Simulation summary

With PBE0-D3(BJ), we obtain for gaseous Si2H6 a d(Si-H), centre to ligand of 1.487 Å, a Si-Si distance (centre to ligand) of 2.338 Å and an IAO partial charge of the central Si atom of 0.30 e.
With B3LYP-D4/C-PCM, we obtain for the first transition state in the aqueous cleavage of the Si-H bond of Si(OH)F2-H by OH⁻ (3 further explicit waters, etchant at 1 mol/L, associative path; at this point: Si-O forms and 2 H transfers) a length of the Si–H bond to the leaving group of 1.463 Å, an abs(ν_imag) of 151 cm⁻¹, a d(Si–O) of the forming bond of 2.280 Å and an attack angle relative to the bond to the leaving group of 79 deg.
Calculations on the gas-phase oxidative addition Ir(acac)(CO) + SiH2Cl2 → IrH(SiHCl2)(acac)(CO) (acac: acetylacetonate) with ωB97X-D3(BJ) yield a Si–H distance in the product (broken bond) of 2.25 Å, a MBO(Si···H) for the cleaved bond in the product of 0.16, an interatomic distance R(Ir-Si) of the newly created bond in the product of 2.25 Å, a Mayer bond order between the newly bonded Ir and Si atoms in the product of 1.08, an interatomic distance R(Ir-H) of the newly created bond in the product of 1.58 Å and a Mayer bond order between the newly bonded Ir and H atoms in the product of 0.81.
Calculations on the product complex of the gas-phase ligand exchange SiH(N(CH3)2)3 + Al(CH3)3 → Si(CH3)(N(CH3)2)3 + AlH(CH3)2 (singlet) with ωB97X-D3(BJ) yield a r_Si–H (bond cleaved in the reaction) of 3.33 Å, a MBO(Si–H) for the bond broken during the reaction of 0.03, a r_Al–C (bond cleaved in the reaction) of 3.45 Å, a MBO(Al–C) for the bond broken during the reaction of 0.02, a Si-C bond distance (bond that forms during the reaction) of 1.86 Å and a Mayer bond order for the silicon–carbon bond established in the course of the reaction of 1.25.
With ωB97X-D3(BJ), we obtain for the gas-phase formation of SiH3SiHI2 and H2 from SiH2I2 and SiH4 by silylation a r(Si–H) of the reacting bond in the first reactant of 1.48 Å, a Si-H Mayer BO (reacting bond, reactant 1) of 0.94, a Hirshfeld charge q_Si in reactant 1 of 0.24 e, an internuclear distance of the reacting H–Si bond in the second reactant of 1.48 Å and a Mayer bond order (MBO) of the reactive H–Si bond in the second reactant of 0.96.
Calculations on the first transition state in the aqueous oxidation of the Si-H bond of Si(SiH3)2F-H (a cluster model of silicon) by H2O2 (3 further explicit waters, etchant at 1 mol/L, multistep oxidation; at this point: Si-O forms and H transfer) with B3LYP-D4/C-PCM yield a length of the Si–H bond to the leaving group of 1.484 Å, an abs(ν_imag) of 396 cm⁻¹, a d(Si–O) of the forming bond of 1.992 Å and an attack angle relative to the bond to the leaving group of 85 deg.
Calculations on gaseous SiH3(NCO) (name: (isocyanato)silane) with ωB97X-D3(BJ) yield a central atom–ligand distance d(Si–H) of 1.478 Å, a R_Si–N of 1.713 Å, an angle between two Si–H bonds of 110 deg, a smallest angle subtended at silicon by its hydrogen and nitrogen neighbours of 108 deg and a θ_max(H–Si–N) of 109 deg.
With B3LYP-D4/C-PCM, we obtain for the second transition state in the aqueous cleavage of the Si-H bond of Si(SiH3)(OH)2-H (a cluster model of silicon) by HF2⁻ (3 further explicit waters, etchant at 1 mol/L, associative path; at this point: Si-H breaks and H transfer) a length of the Si–H bond to the leaving group of 1.816 Å and an abs(ν_imag) of 307 cm⁻¹.
With ωB97X-D3(BJ), we obtain for the transition state for the insertion reaction SiH3N(CH3)2 + SiF2 → CH3N(CH3)SiH2SiHF2 in the gas phase (singlet path) a breaking Si–H bond length of 1.74 Å, a Si-H Mayer bond order (breaking bond) of 0.43, a Si–Si bond-forming distance of 2.40 Å, a MBO(Si–Si) for the bond being formed of 0.79, a bond-forming Si···H distance of 1.75 Å and a MBO of the forming Si–H bond of 0.49.
Calculations on the intermediate in the aqueous oxidation of the Si-H bond of Si(SiH3)2F-H (a cluster model of silicon) by peracetic acid (3 further explicit waters, etchant at 1 mol/L, multistep oxidation; at this point: adduct) with B3LYP-D4/C-PCM yield a length of the Si–H bond to the leaving group of 1.489 Å, an interatomic distance between Si and O in the new bond of 1.981 Å and a ∠(new ligand–central atom–leaving group) of 80 deg.
With ωB97X-D3(BJ), we obtain for gaseous SiH2(NH2)⁺ (singlet, cation of: amidodihydridosilicon) a central atom–ligand distance d(Si–H) of 1.464 Å, a R_Si–N of 1.637 Å, an angle between two Si–H bonds of 124 deg and a H-Si-N bond angle of 118 deg.
With B3LYP-D4/C-PCM, we obtain for the second transition state in the aqueous cleavage of the Si-H bond of Si(SiH3)2(OH)-H (a cluster model of silicon) by HF2⁻ (3 further explicit waters, etchant at 1 mol/L, associative path; at this point: Si-H breaks and H transfer) a length of the Si–H bond to the leaving group of 1.760 Å and an abs(ν_imag) of 379 cm⁻¹.
With ωB97X-D3(BJ), we obtain for the gas-phase formation of CH3Si(CH3)2SiH3 and H2 from SiH(CH3)3 and SiH4 by silylation a r(Si–H) of the reacting bond in the first reactant of 1.49 Å, a Si-H Mayer BO (reacting bond, reactant 1) of 0.94, a Hirshfeld charge q_Si in reactant 1 of 0.36 e, an internuclear distance of the reacting H–Si bond in the second reactant of 1.48 Å and a Mayer bond order (MBO) of the reactive H–Si bond in the second reactant of 0.96.
Calculations on the transition state in the aqueous cleavage of the Si-H bond of SiH(SiH3)2-H (a cluster model of silicon) by water (1 further explicit water, in pure water, direct path with no adduct; at this point: Si-O forms, Si-H breaks and 2 H transfers) with B3LYP-D4/C-PCM yield a length of the Si–H bond to the leaving group of 1.718 Å, an abs(ν_imag) of 591 cm⁻¹, a d(Si–O) of the forming bond of 1.753 Å and an attack angle relative to the bond to the leaving group of 83 deg.
With ωB97X-D3(BJ), we obtain for the saddle point for the gas-phase SiH2I2 + HCl → SiHClI2 + H2 protonolysis reaction (singlet path) a breaking Si–H bond length of 1.67 Å, a Si-H Mayer bond order (breaking bond) of 0.45, a breaking H–Cl bond length of 1.69 Å, a H-Cl Mayer bond order (breaking bond) of 0.29, a bond-forming Si···Cl distance of 2.44 Å and a MBO of the forming Si–Cl bond of 0.65.
Calculations on the TS of the silylation SiH3N(CH3)2(g) + Si2H6(g) → CH3N(CH3)SiH2SiH3(g) + SiH4(g) (singlet path) with ωB97X-D3(BJ) yield a bond-forming Si···H distance of 1.72 Å and a MBO of the forming Si–H bond of 0.38.
Calculations on the second transition state in the aqueous cleavage of the Si-H bond of SiH(SiH3)2-H (a cluster model of silicon) by HF2⁻ (1 further explicit water, etchant at 1 mol/L, associative path; at this point: Si-F forms, Si-H breaks and H transfer) with B3LYP-D4/C-PCM yield a length of the Si–H bond to the leaving group of 1.592 Å and an abs(ν_imag) of 166 cm⁻¹.
With B3LYP-D4/C-PCM, we obtain for the first transition state in the aqueous oxidation of the Si-H bond of SiHF2-H by H2O2 (3 further explicit waters, etchant at 1 mol/L, multistep oxidation; at this point: Si-O forms and H transfer) a length of the Si–H bond to the leaving group of 1.476 Å, an abs(ν_imag) of 373 cm⁻¹, a d(Si–O) of the forming bond of 1.980 Å and an attack angle relative to the bond to the leaving group of 87 deg.
With ωB97X-D3(BJ), we obtain for gas-phase ligand exchange between SiH2I2 and Zn(C2H5)2 to form SiHI2CH2CH3 and ZnH(C2H5) a r(Si–H) of the reacting bond in the first reactant of 1.48 Å, a Si-H Mayer BO (reacting bond, reactant 1) of 0.94, a Hirshfeld charge q_Si in reactant 1 of 0.24 e, an internuclear distance of the reacting Zn–C bond in the second reactant of 1.96 Å, a Mayer bond order (MBO) of the reactive Zn–C bond in the second reactant of 0.97 and a Hirshfeld charge at the Zn center of the second reactant of 0.48 e.
With B3LYP-D4/C-PCM, we obtain for the intermediate in the aqueous cleavage of the Si-H bond of SiH(SiH3)2-H (a cluster model of silicon) by HF2⁻ with NH4⁺ (3 further explicit waters, etchant at 1 mol/L, its parts already together, associative path; at this point: adduct) a length of the Si–H bond to the leaving group of 1.488 Å, an interatomic distance between Si and F in the new bond of 1.949 Å and a ∠(new ligand–central atom–leaving group) of 85 deg.
Calculations on an intermediate in the gas-phase formation of RhH(SiH3)Cl3 from RhCl3 and SiH4 via oxidative addition (singlet, with both the old and the new bonds) with ωB97X-D3(BJ) yield a r_Si–H (bond cleaved in the reaction) of 1.58 Å, a MBO(Si–H) for the bond broken during the reaction of 0.65, a Rh-Si bond distance (bond that forms during the reaction) of 2.32 Å, a Mayer bond order for the rhodium–silicon bond established in the course of the reaction of 0.62, a Rh-H bond distance (bond that forms during the reaction) of 1.83 Å and a Mayer bond order for the rhodium–hydrogen bond established in the course of the reaction of 0.28.
With B3LYP-D4/C-PCM, we obtain for the intermediate in the aqueous cleavage of the Si-H bond of Si(SiH3)(NH2)(OH)-H (a cluster model of silicon with nitrogen) by HF (3 further explicit waters, etchant at 1 mol/L, associative path; at this point: adduct) a length of the Si–H bond to the leaving group of 1.514 Å, an interatomic distance between Si and F in the new bond of 1.705 Å and a ∠(new ligand–central atom–leaving group) of 95 deg.
With B3LYP-D4/C-PCM, we obtain for the transition state in the aqueous oxidation of the Si-H bond of Si(BH3⁻)(SiH3)(OH)-H (a cluster model of silicon with boron) by H2O2 (3 further explicit waters, etchant at 1 mol/L, one-step oxidation; at this point: Si-O forms, H-O forms, Si-H breaks, O-O breaks and 4 H transfers) a length of the Si–H bond to the leaving group of 1.606 Å, an abs(ν_imag) of 846 cm⁻¹, a d(Si–O) of the forming bond of 2.956 Å and an attack angle relative to the bond to the leaving group of 15 deg.
With ωB97X-D3(BJ), we obtain for gaseous SiH2BrI⁻ (doublet, anion of: bromoiodosilane) a central atom–ligand distance d(Si–H) of 1.490 Å, a R_Si–Br of 2.433 Å, a R_Si–I of 2.711 Å, a Br-Si-H bond angle of 97 deg, a Br-Si-I bond angle of 160 deg and an angle between two Si–H bonds of 107 deg.